We ran PBEsol on CCu2V2 in R-3m, No. 166 and found that its lowest optical phonon frequency at Γ (imaginary shown as negative) is 101.1 cm-1.